Computed values

[hybrid DFT (HSE06)] diamond cubic Si in Fd-3m, #227, Co_i–Sn_Si center, charge +1, spin 1, about C2v symmetry, nucleus: Si with 4 Si at 2.35 to 2.39 Å and 1 Co at 2.76 Å, 2.76 Å from the atom with the most spin, mean of 4 alike (remark: the isotropic part lacks core polarization): ²⁹Si A-tensor principal component of least magnitude = -6.43 MHz, intermediate-magnitude principal value of the ²⁹Si hyperfine tensor = -7.62 MHz, ²⁹Si principal hyperfine coupling constant of largest magnitude = -9.28 MHz
[hybrid DFT (HSE06)] β-Si3N4 in P63/m, Hf on Si's site next to Si on N's site, charge -2, spin 1/2, on the N site with 3 Si at a mean 1.74 Å, about C1 symmetry, nucleus: Si with 3 N at 1.78 to 1.83 Å and 1 Si at 2.39 Å, 2.39 Å from the atom with the most spin (remark: the isotropic part lacks core polarization): ²⁹Si A-tensor principal component of least magnitude = -13.6 MHz, intermediate-magnitude principal value of the ²⁹Si hyperfine tensor = 27.2 MHz, ²⁹Si principal hyperfine coupling constant of largest magnitude = 32.5 MHz
[hybrid DFT (HSE06)] 4H-SiC, Ir_Si, 4H polytype, charge -2, spin 3/2, on the hexagonal site of Si, about C3v symmetry, nucleus: Si with 4 C at 1.83 to 1.90 Å, 3.07 Å from the atom with the most spin, mean of 6 alike (remark: the isotropic part lacks core polarization): ²⁹Si A-tensor principal component of least magnitude = -4.75 MHz, intermediate-magnitude principal value of the ²⁹Si hyperfine tensor = -5.12 MHz, ²⁹Si principal hyperfine coupling constant of largest magnitude = -5.57 MHz